DFT-LDA run on Ge3Si2C (#44) finished: density of states N(E) averaged over approximately E_F ± 0.4 eV = 0.071 states/eV per atom
AM05 run on Bi3SbS6, sheet (remark: doubtful) finished: E_vac − E_CBM = 4.27 eV
revPBE+D3(BJ) run on InGaAlN3 (#156), substitutional germanium on the aluminum site, 1 in every 4 substituted (remark: doubtful: it includes the strain energy of another functional's geometry) finished: substitutional energy = 3.17 eV
DFT (PBEsol) run on body-centered cubic niobium, (111) slab, d_slab = 10.5 Å finished: density of states N(E) averaged over approximately E_F ± 0.2 eV = 1.292 states/eV per atom